First-principles data

Compound & Space group & System & Functional & Result \\
\hline
TiZrC₂(110) slab & No. 123 & t_film = 20.5 Å & DFT (PBE) & ⟨d_NN⟩ 2.229 angstrom; film thickness measured between the outermost atomic centers 18.27 angstrom; minimum nearest-neighbour distance 2.074 angstrom \\
Fe₂NiO₃ & - & (001) surface slab, t ≈ 13 Å, outermost Fe atoms replaced with Cr & DFT (PBE) & ⟨d_NN⟩ 2.053 angstrom; vertical distance between the top and bottom atoms 11.58 angstrom; nearest-neighbor distance between a substituted site and the rest of the film 1.957 angstrom \\
WMoN₂(100) slab & No. 44 & t_film = 7.1 Å & DFT (PBEsol) & ⟨d_NN⟩ 2.105 angstrom; film thickness measured between the outermost atomic centers 5.546 angstrom; minimum nearest-neighbour distance 2.045 angstrom \\
YAs & - & (001) film, about 12 Å thick, with La for the outermost Y & DFT (PBE) & ⟨d_NN⟩ 2.910 angstrom; vertical distance between the top and bottom atoms 8.882 angstrom; nearest-neighbor distance between a substituted site and the rest of the film 2.913 angstrom \\